Computed values

## Si (P6_3/mmc), slip along [0001] on the (10-10) plane, d = 2.21 Å between the atomic planes on either side of the cut
PBEsol on r²SCAN geometries results
remark: not checked against measurements
unstable stacking fault energy γ_usf with relaxation only normal to the slip plane: 1211 mJ/m²

## beta-Ga2O3 (C2/m), Cl on the O site adjacent to Li on the Ga site (Cl_O–Li_Ga), minimum-energy configuration at every charge state
DD-r²SCAN results
remark: the supercell may bias an open shell's anisotropy; not checked against measurements
P_min (q = +1, EF at VBM), lowest principal value of the elastic dipole tensor Pij (P > 0 for expansion): 10.7 eV
intermediate principal double-force moment of the defect (elastic dipole, positive = expansive), charge +1, Fermi level at the top of the valence band: 12.5 eV
largest eigenvalue of the defect force-dipole tensor at charge +1, with the Fermi level at the valence band edge (positive when the defect expands the lattice): 15.0 eV

## Si3N4 on the polar faces of Al0.25Ga0.75N, Si atom (bonded to 4 N at 1.66 to 1.78 Å; 2.2 Å from the defect's centre; 2.7 Å into the amorphous Si3N4 from the interface at the N face (000-1) of Al0.25Ga0.75N) at an N vacancy (charge +3; 2.3 Å into the amorphous Si3N4 from the interface at the N face (000-1) of Al0.25Ga0.75N) in a stack
HSE06 results
remark: one small model of the interface; includes a wider rearrangement of the stack
Si IAO charge (ground state): 1.50 e

## ordered Hf0.5Zr0.5O2 (P2_1), interstitial Na (Na_i), atomically ordered alloy, each species in equilibrium with its pure elemental phase
HSE06 results
remark: a lower state may be missing; not checked against measurements
E_form (EF at midgap): 2.18 eV
q minimizing the formation energy E_f(q) at EF = Eg/2 above the VBM: 1 e
energy of formation for net charge +1 with the electron chemical potential at the VBM: -0.69 eV
energy of formation for net charge 0 with the electron chemical potential at the VBM: 4.35 eV

## BeTe (F-43m), antiphase boundary on (110)
r2SCAN results
remark: not checked against measurements
fault energy per unit area: 1906 mJ/m²

## amorphous In-Ga-Zn oxide (In:Ga:Zn = 1:4:1), O atom (bonded to 1 In and 2 Ga; 3.58 Å from the defect) at interstitial H (charge +1; as a hydroxyl; nearest metals Ga at 2.4 Å, Ga at 2.5 Å, Ga at 2.6 Å, Ga at 2.6 Å and In at 2.7 Å)
HSE06 on r²SCAN geometries results
remark: such values missed their lab check; a learned potential made the glass
nuclear quadrupole coupling constant C_Q of ¹⁷O: 3.74 MHz

## gaseous ZnCl2(NMe3), name: dichloro(trimethylamine)zinc
ωB97M-V without VV10//ωB97X-D3(BJ) results
remark: not checked against measurements
rotationally averaged electronic polarisability in the static limit: 14.7 Å³

## the gas-phase dissociative electron attachment e⁻ + Al(iPr)Cl → AlCl + iPr⁻
CCSD(T)//ωB97X-D3(BJ) results
remark: not checked against measurements
thermodynamic threshold (T = 0 K): 1.27 eV